Simulation summary

Q: What does r²SCAN-D4//ωB97X-D3(BJ) give for the reaction Te(CF3)(g) + e⁻ → Te(g) + CF3⁺(g) + 2e⁻ (remark: not checked against measurements)?
A: The thermodynamic threshold (T = 0 K) is 11.19 eV.

Q: What does B2GP-PLYP-D3(BJ)//ωB97X-D3(BJ) give for the gas-phase dissociative ionization e⁻ + Mo(NCMe) → Mo + MeCN⁺ + 2 e⁻ (NCMe: acetonitrile) (remark: not checked against measurements)?
A: The thermodynamic threshold (T = 0 K) is 12.79 eV.

Q: What does r²SCAN-D4//ωB97X-D3(BJ) give for the gas-phase dissociative electron attachment e⁻ + Mo(O)Et → MoO + C2H5⁻ (remark: not checked against measurements)?
A: The thermodynamic threshold (T = 0 K) is 3.00 eV.

Task: estimate the PBE0-D3(BJ)//ωB97X-D3(BJ) result for the gas-phase dissociative electron attachment e⁻ + CHCl=CHCl → CHCl⁻ + CHCl (parent molecule: (Z)-1,2-dichloroethylene) (remark: not checked against measurements; a ground state's spin is unsure).
Answer: thermodynamic threshold (T = 0 K) 5.51 eV

Task: estimate the CCSD(T)//ωB97X-D3(BJ) result for the gas-phase dissociative ionization e⁻ + SnH(NMe2) → Sn(NMe2) + H⁺ + 2 e⁻ (remark: not checked against measurements).
Answer: thermodynamic threshold (T = 0 K) 16.32 eV

Task: estimate the CCSD(T)//ωB97X-D3(BJ) result for electron-impact dissociative attachment of SiF2I2 gas forming SiFI2 and F⁻ (remark: not checked against measurements).
Answer: thermodynamic threshold (T = 0 K) 3.15 eV

Task: estimate the PBE0-D3(BJ)//ωB97X-D3(BJ) result for the dipolar dissociation (DD) channel e⁻ + Co(SiH3)(CO) → [SiH3]⁻ + [Co(CO)]⁺ + e⁻ (gas phase) (remark: not checked against measurements).
Answer: thermodynamic threshold (T = 0 K) 8.21 eV

Task: estimate the PBE0-D3(BJ)//ωB97X-D3(BJ) result for the gas-phase ion-pair formation e⁻ + SiH3Et → SiH3⁻ + C2H5⁺ + e⁻ (remark: not checked against measurements).
Answer: thermodynamic threshold (T = 0 K) 10.27 eV

Q: What does PBE0-D3(BJ)//ωB97X-D3(BJ) give for the electron-induced loss of a singly charged fluorine cation from gas-phase GeF2(OH)2 leaving neutral GeF(OH)2 and 2 free electrons (remark: not checked against measurements)?
A: The thermodynamic threshold (T = 0 K) is 22.65 eV.

Task: estimate the r²SCAN-D4//ωB97X-D3(BJ) result for the gas-phase dissociative electron attachment e⁻ + MoCl4(OMe) → MoCl4 + OCH3⁻ (remark: not checked against measurements).
Answer: thermodynamic threshold (T = 0 K) 0.88 eV

Task: estimate the CCSD(T)//ωB97X-D3(BJ) result for electron-impact dissociative attachment of CF3NF2 gas forming NF2CF2 and F⁻ (parent molecule: pentafluoromethylamine) (remark: not checked against measurements).
Answer: thermodynamic threshold (T = 0 K) 2.06 eV

Task: estimate the PBE0-D3(BJ)//ωB97X-D3(BJ) result for the formation of the CO⁺/RhF(CO)2⁻ ion pair in electron collisions with free RhF(CO)3 molecules (remark: not checked against measurements).
Answer: thermodynamic threshold (T = 0 K) 13.28 eV

Task: estimate the CCSD(T)//ωB97X-D3(BJ) result for the gas-phase dissociative electron attachment e⁻ + HMe-amd → CH3NC(CH3)NH⁻ + CH3 (parent molecule: N,N'-dimethylacetamidine) (remark: not checked against measurements).
Answer: thermodynamic threshold (T = 0 K) 1.37 eV

Q: What does r²SCAN-D4//ωB97X-D3(BJ) give for the gas-phase dissociative electron attachment e⁻ + PHMe2 → PHMe⁻ + CH3 (remark: not checked against measurements)?
A: The thermodynamic threshold (T = 0 K) is 2.05 eV.

Q: What does B2GP-PLYP-D3(BJ)//ωB97X-D3(BJ) give for the gas-phase dissociative ionization e⁻ + BCl(OEt) → BCl + OEt⁺ (rearranged) + 2 e⁻ (remark: not checked against measurements)?
A: The thermodynamic threshold (T = 0 K) is 10.54 eV.

Q: What does B2GP-PLYP-D3(BJ)//ωB97X-D3(BJ) give for the gas-phase dissociative ionization e⁻ + Ni(CO)2(SMe2) → Ni(CO)2⁺ + Me2S + 2 e⁻ (remark: not checked against measurements; the double hybrid and the other functionals disagree)?
A: The thermodynamic threshold (T = 0 K) is 10.47 eV.

Q: What does ωB97M-V//ωB97X-D3(BJ) give for the gas-phase ion-pair formation e⁻ + SiCl2(OMe) → SiCl(OMe)⁺ + Cl⁻ + e⁻ (remark: not checked against measurements)?
A: The thermodynamic threshold (T = 0 K) is 8.13 eV.

Q: What does ωB97M-V//ωB97X-D3(BJ) give for the gas-phase dissociative electron attachment e⁻ + SnCl4(NMe3) → SnCl4⁻ + NMe3 (remark: not checked against measurements)?
A: The thermodynamic threshold (T = 0 K) is -1.63 eV.

Q: What does CCSD(T)//ωB97X-D3(BJ) give for the gas-phase dissociative ionization e⁻ + LaH(vinyl)2 → La(vinyl)2 + H⁺ + 2 e⁻ (remark: not checked against measurements)?
A: The thermodynamic threshold (T = 0 K) is 16.54 eV.

Task: estimate the ωB97M-V//ωB97X-D3(BJ) result for the electron-induced loss of a singly charged hydrogen cation from gas-phase SnH2Br leaving neutral SnHBr and 2 free electrons (remark: not checked against measurements).
Answer: thermodynamic threshold (T = 0 K) 15.06 eV

Task: estimate the PBE0-D3(BJ)//ωB97X-D3(BJ) result for the gas-phase dissociative ionization e⁻ + NbF2Cl2 → NbF2Cl + Cl⁺ + 2 e⁻ (remark: not checked against measurements).
Answer: thermodynamic threshold (T = 0 K) 17.06 eV

Task: estimate the r²SCAN-D4//ωB97X-D3(BJ) result for the fragmentation of gaseous Al(NH3) into Al⁻ and NH3 upon electron attachment (remark: not checked against measurements; a structure keeps a stray imaginary mode).
Answer: thermodynamic threshold (T = 0 K) -0.02 eV

Task: estimate the B2GP-PLYP-D3(BJ)//ωB97X-D3(BJ) result for the gas-phase dissociative electron attachment e⁻ + SbH2(OEt) → SbH2⁻ + OEt (remark: not checked against measurements; a structure keeps a stray imaginary mode).
Answer: thermodynamic threshold (T = 0 K) 1.51 eV

Q: What does B2GP-PLYP-D3(BJ)//ωB97X-D3(BJ) give for the dissociative attachment process e + GeOCl → Cl + GeO⁻ in the gas phase (remark: not checked against measurements)?
A: The thermodynamic threshold (T = 0 K) is 0.93 eV.

Task: estimate the B2GP-PLYP-D3(BJ)//ωB97X-D3(BJ) result for the gas-phase DEA channel ZrF(OH) + e⁻ → ZrF⁻ + OH (remark: not checked against measurements; a ground state's spin is unsure; spin-contaminated).
Answer: thermodynamic threshold (T = 0 K) 4.83 eV

Task: estimate the B2GP-PLYP-D3(BJ)//ωB97X-D3(BJ) result for the gas-phase DEA channel W(CO)5(PH3) + e⁻ → W(CO)4(PH3)⁻ + CO (remark: not checked against measurements).
Answer: thermodynamic threshold (T = 0 K) 0.35 eV

Q: What does CCSD(T)//ωB97X-D3(BJ) give for the dissociative attachment process e + AlH3(AsH3) → H + AlH2(AsH3)⁻ in the gas phase (remark: not checked against measurements)?
A: The thermodynamic threshold (T = 0 K) is 2.63 eV.

Task: estimate the B2GP-PLYP-D3(BJ)//ωB97X-D3(BJ) result for the gas-phase ion-pair formation e⁻ + AlCl(NMe2) → AlCl⁻ + NMe2⁺ + e⁻ (remark: not checked against measurements; a ground state's spin is unsure; the ion is taken intact, though it has a lower isomer).
Answer: thermodynamic threshold (T = 0 K) 10.67 eV

Task: estimate the r²SCAN-D4//ωB97X-D3(BJ) result for the gas-phase ion-pair formation e⁻ + TiCl3(OPh) → TiCl2(OPh)⁺ + Cl⁻ + e⁻ (remark: not checked against measurements; a ground state's spin is unsure).
Answer: thermodynamic threshold (T = 0 K) 8.38 eV

Task: estimate the ωB97M-V//ωB97X-D3(BJ) result for the gas-phase dissociative ionization e⁻ + BHMeCl → BMeCl + H⁺ + 2 e⁻ (remark: not checked against measurements).
Answer: thermodynamic threshold (T = 0 K) 17.94 eV

Q: What does B2GP-PLYP-D3(BJ)//ωB97X-D3(BJ) give for the gas-phase dissociative ionization e⁻ + W(CO)4(SMe2) → W(CO)3(SMe2) + CO⁺ + 2 e⁻ (remark: not checked against measurements)?
A: The thermodynamic threshold (T = 0 K) is 16.09 eV.

Task: estimate the r²SCAN-D4//ωB97X-D3(BJ) result for the gas-phase DEA channel In(NCO)2 + e⁻ → In(NCO)⁻ + NCO (remark: not checked against measurements).
Answer: thermodynamic threshold (T = 0 K) 1.11 eV